First-principles data

Crystal	System	Functional	Remark	Result
breaking of the Si-N bond of the SiN_x model cluster Si(NH2)2(OH)-NHSiH3 by the H3PO4/H3O⁺ pair in water	1 M pre-complexed etchant, +3 explicit H2O, associative route	LC-ωPBE-D3(BJ)/SMD//B3LYP-D4	this method missed its lab check; no saddle was found, so a constrained structure stands in for it	G_rel of the 4th TS (Si–N bond-breaking step, 25 °C, separated reactants as reference) -41.6 kJ/mol
HfO2/SiO2 bilayer on (001)-oriented Si0.75Ge0.25 epitaxially strained to the Si lattice	O atom (bonded to 2 Si at 1.61 to 1.63 Å with an angle of 159°; 2.3 Å from the defect's centre; 0.1 Å into the Si0.75Ge0.25 from the Si0.75Ge0.25/SiO2 interface at the channel's lower face) at a Si dangling bond (backed by two Ge and one O) with added S (charge 0; spin moment 1 μB; 0.8 Å into the amorphous SiO2 from the Si0.75Ge0.25/SiO2 interface at the channel's lower face) in a stack	HSE06 ΔSCF	atoms' shifts narrowly missed their lab check; one small model of the interface; the alloy is an ordered stand-in; the mean of any spin-split line; includes this model's interface dipole	ΔBE of O 1s (reference: mean line inside the a-SiO2 on top of the channel, defect absent) -1.76 eV
amorphous In-Ga-Zn-O (In:Ga:Zn = 2:1:2)	O atom (bonded to 3 In and 1 Zn; 3.51 Å from the defect) at an O vacancy holding two H (charge +2; as one H on metal and a hydroxyl; the missing O was bonded to 3 In and 1 Zn; nearest metals Zn at 1.9 Å, In at 2.1 Å, In at 2.2 Å, Ga at 3.7 Å and In at 3.8 Å)	HSE06 on r2SCAN geometries	such values missed their lab check; a learned potential made the glass	¹⁷O C_Q -2.74 MHz
amorphous In-Ga-Zn-O (In:Ga:Zn = 1:4:1)	O atom (bonded to 3 Ga; 1.79 Å from the defect) at an O vacancy (charge 0; the missing O was bonded to 3 Ga; nearest metals Ga at 1.4 Å, Ga at 1.7 Å, Ga at 2.0 Å, Ga at 3.3 Å and Ga at 3.7 Å)	DFT-r2SCAN	not checked against measurements; a learned potential made the glass; includes a lasting rearrangement of the glass; with the core hole its sign may differ	initial-state O 1s core-level shift (CLS) from the mean O binding energy in the defect-free film 0.27 eV; O 1s binding energy shift in the initial-state approximation, relative to the same atom without the defect 0.51 eV